SnAt2 (R-3m, rhombohedral) (in the unit cell of PbAt2) was studied in LDA, where its harmonic mean of the directional hole effective masses equals 0.392 m₀.
Within rVV10, C10H4Br4N2 (Cc, monoclinic) (P = 2 GPa) is found to have a harmonic mean of the directional hole effective masses of 6.909 m₀.
potassium vanadium nitride (KVN2) (Fd-3m, cubic) was studied in r2SCAN (remark: doubtful), where its harmonic mean of the directional hole effective masses equals 0.292 m₀.
TlC4O2F2 (P-1, triclinic) (uniaxial [010] strain of +1.5%) was studied in r2SCAN (remark: doubtful), where its harmonic mean of the directional hole effective masses equals 2.778 m₀.
Bi3SbS3 (P21/m, monoclinic) was studied in LDA, where its harmonic mean of the directional hole effective masses equals 0.382 m₀.
weberite-type NbLa3O7 (Pnma, orthorhombic) (ε_biax = -2.4% in the (100) plane) was studied in optPBE-vdW, where its harmonic mean of the directional hole effective masses equals 2.199 m₀.
FeSbTe (P21/c, monoclinic) was studied in r2SCAN, where its harmonic mean of the directional hole effective masses equals 0.713 m₀.
MgIn2SnN4 (I-42m) was studied in r2SCAN, where its harmonic mean of the directional hole effective masses equals 0.233 m₀, its isotropic shear modulus μ (Hill approximation) equals 59.79 GPa, its E_Hill equals 156.5 GPa, its elastic stiffness c11 equals 178.2 GPa and its elastic stiffness c12 equals 113.5 GPa.
Within GLLB-SC, HgCd5SSe5 (P3m1, trigonal) is found to have a harmonic mean of the directional hole effective masses of 0.226 m₀.
Within SCAN, TlLi2AsS4 (I-42m, tetragonal) (ε_biax = +0.5% in the (100) plane) (remark: doubtful) is found to have a harmonic mean of the directional hole effective masses of 0.554 m₀.
Within LAK, beryllium arsenide (BeAs2) (C2/c, monoclinic) (ε_biax = -0.8% in the (001) plane) is found to have a harmonic mean of the directional hole effective masses of 0.219 m₀.
RaLi2GeSe4 (I-42m, tetragonal) (uniaxial [100] strain of -1.6%) was studied in PBEsol, where its harmonic mean of the directional hole effective masses equals 0.768 m₀, its strain energy per atom equals 0.931 meV per atom and its σ (uniaxial, tension positive) equals -0.704 GPa.
Within PBEsol, LiAlSe2 (I-42d) (-0.8% uniaxial strain along [100]) is found to have a harmonic mean of the directional hole effective masses of 0.540 m₀, a strain energy per atom of 0.181 meV per atom and a σ (uniaxial, tension positive) of -0.250 GPa.
CI3F3Si (C2/m, monoclinic) was studied in HSE06+D3 (remark: doubtful), where its harmonic mean of the directional hole effective masses equals 1.592 m₀.
hafnium titanium oxide (HfTiO4) (P4/nmm, tetragonal) was studied in LAK (remark: doubtful), where its harmonic mean of the directional hole effective masses equals 0.665 m₀.
PbAt2 (P63mc, hexagonal) was studied in rev-vdW-DF2, where its harmonic mean of the directional hole effective masses equals 0.474 m₀.
KAg2AsCl6 (R3) (on the lattice of KAg2SbCl6) was studied in PBEsol (remark: doubtful), where its harmonic mean of the directional hole effective masses equals 2.329 m₀.
Within r2SCAN, Zn4PbSSe4 (I-4m2, tetragonal) is found to have a harmonic mean of the directional hole effective masses of 0.800 m₀.
Within mBEEF, pyrite-type SiN2 (uniaxial strain ∥ [001]: +2.4%, transverse dimensions constant) (remark: doubtful) is found to have a harmonic mean of the directional hole effective masses of 0.698 m₀.
Within LDA, C6H4N2Se (P21/c, monoclinic) (remark: doubtful) is found to have a harmonic mean of the directional hole effective masses of 3.658 m₀.
magnesium lead zinc selenide (MgPbZnSe3) (P63mc, hexagonal) (P = 6 GPa) was studied in r2SCAN, where its harmonic mean of the directional hole effective masses equals 0.532 m₀.
Within GLLB-SC, BeTe (F-43m) (+1.2% uniaxial strain along [110]) is found to have a harmonic mean of the directional hole effective masses of 0.305 m₀.
Within r2SCAN, ilmenite-type MgGeO3 (R-3, rhombohedral) is found to have a harmonic mean of the directional hole effective masses of 1.936 m₀.
C5H5NO3S (P21/c, monoclinic) (P = 2 GPa) was studied in TASK (remark: doubtful), where its harmonic mean of the directional hole effective masses equals 8.566 m₀.